Calculated properties

According to r2SCAN, Zr3Ni2PtGa3 (P-62m, No. 189) has an E_f of -0.79 eV atom⁻¹.
At the r2SCAN+rVV10 level, KCuI2 (C2/m, No. 12) shows an E_f of -0.79 eV atom⁻¹.
At the r2SCAN+U level, KFePdF6 (P4/nmm) shows an E_f of -2.36 eV atom⁻¹.
According to r2SCAN+rVV10, BeSO4·4H2O (I-4c2, No. 120) has an E_f of -1.40 eV atom⁻¹. Experimentally, BeSO4·4H2O (I-4c2) has a formation enthalpy of -2423.8 kJ/mol for BeSO4(H2O)4 (tetragonal, 298.15 K).
At the r2SCAN+U level, Na2NiIO6 (P1, No. 1) shows an E_f of -1.13 eV atom⁻¹.
According to PBE, BaPtGe (I41md, No. 109) has an E_f of -0.80 eV atom⁻¹.
At the r2SCAN+rVV10 level, Ba3Zn2As4 (C2/m, No. 12) shows an E_f of -1.06 eV atom⁻¹.
At the r2SCAN level, Na2Li3B5O10 (I-4) shows an E_f of -2.44 eV atom⁻¹.
According to r2SCAN, CsAgBr3 (Pm-3m) has an E_f of -1.10 eV atom⁻¹.
At the r2SCAN+rVV10 level, Cs2HgPb (I-42m, No. 121) shows an E_f of -0.21 eV atom⁻¹.
At the r2SCAN+rVV10 level, CsVO3 (Pm-3m, No. 221) shows an E_f of -1.99 eV atom⁻¹.
At the r2SCAN+U level, NaLiMn2O5 (P-1, No. 2) shows an E_f of -2.03 eV atom⁻¹.
According to r2SCAN, Gd3CNH2 (R3m, No. 160) has an E_f of -0.89 eV atom⁻¹.
According to r2SCAN, Hf2ZrTi6 (P6/mmm, No. 191) has an E_f of 0.01 eV atom⁻¹.
According to r2SCAN, SrNiZnP2 (P4/nmm, No. 129) (spin polarisation off) has an E_f of -0.81 eV atom⁻¹.
At the r2SCAN level, LaH2S2I (P21/m) shows an E_f of -1.22 eV atom⁻¹.
According to r2SCAN, CaSn2P2 (P-3m1, No. 164) has an E_f of -0.57 eV atom⁻¹.
According to r2SCAN, Y2Fe3Rh (R-3m) has an E_f of -0.26 eV atom⁻¹.
At the PBE level, calcite (CaCO3) shows an E_f of -2.27 eV atom⁻¹. Experimentally, it has a formation enthalpy of -1208 kJ/mol, or -2.504 eV/atom (298 K).
According to PBE, Cs4BaEuTe4 (I222, No. 23) has an E_f of -1.25 eV atom⁻¹.
At the PBEsol level, BaLuScO4 (C2/m, No. 12) shows an E_f of -3.38 eV atom⁻¹.
At the r2SCAN+U level, K5Co3O8 (I-4, No. 82) shows an E_f of -1.34 eV atom⁻¹.
According to r2SCAN+U+rVV10, CrVTeBr3 (C2/m, No. 12) has an E_f of -0.82 eV atom⁻¹.
At the PBE level, CsNbTe3 (P63mc, No. 186) shows an E_f of -0.62 eV atom⁻¹.